Simulation summary

We ran DFT (PBEsol) on FeMnPtNi in P2/m (remark: not the ground state) and found that its calculated bandgap energy is 0.00 eV. When SiGe3O8 in Immm (-3% biaxial strain in the (001) plane) is calculated with HSE06@PBE, the calculated bandgap energy is 4.60 eV. We ran GLLB-SC on BP in F-43m (on the lattice of BAs) and found that its calculated bandgap energy is 2.13 eV. Experimentally, unstrained BP (F-43m) has a band gap of 2.0 eV (298 K). When In2PAs in P-4m2 (at 2 GPa) is calculated with TPSS, the calculated bandgap energy is 0.26 eV.